Computed values

* NaTiSn(PO4)3 [R3c]: DFT (r2SCAN) energy of formation -2.5 eV/atom
* C$_{19}$H$_{25}$NO$_{8}$ [P1]: r2SCAN+rVV10 energy of formation -0.4 eV/atom
* CaPd$_{4}$ZnAl$_{2}$ [R$\bar{3}$m]: DFT (r2SCAN) energy of formation -0.7 eV/atom
* Sr$_{2}$GaSbO$_{6}$ [P2$_{1}$/c]: DFT (r2SCAN) energy of formation -2.5 eV/atom
* BaCu2Ga [R-3m]: DFT (r2SCAN) energy of formation -0.3 eV/atom
* ZrNi$_{2}$Ga$_{4}$ [Pnma]: DFT (r2SCAN) energy of formation -0.5 eV/atom
* C$_{15}$H$_{13}$N$_{3}$O$_{2}$ [P$\bar{1}$]: r2SCAN+rVV10 energy of formation -0.1 eV/atom
* Ba$_{3}$PaRu$_{2}$O$_{9}$ [P$\bar{3}$m1]: DFT (r2SCAN) energy of formation -2.6 eV/atom